formula & space group & system & method & result \\
\hline
WMoO6 & P4mm & Cr substituting for Mo, 1 in 4 & WC & calculated E_LUMO − E_HOMO 0.000 eV \\
TiGeO4 & C2/c & Ti-site Nb (NbTi), substitution level 1/4 & PBE0 & calculated E_LUMO − E_HOMO 0.000 eV; net spin magnetic moment per cell 1 Bohr magnetons; largest atomic spin magnetic moment 0.457 Bohr magnetons \\